Computed values

1. NaLi2BN2 (space group I4mm, No. 107): DFT (r2SCAN) total magnetic moment per atom 0.00 μB/atom
2. hexagonal lithium cadmium borate: hybrid DFT (HSE06) total magnetic moment per atom 0.00 μB/atom
3. PbLaO2Br (space group Cmcm, No. 63): hybrid DFT (HSE06) total magnetic moment per atom 0.00 μB/atom
4. TaPt (space group P4/mmm, No. 123): r2SCAN+rVV10 total magnetic moment per atom 0.00 μB/atom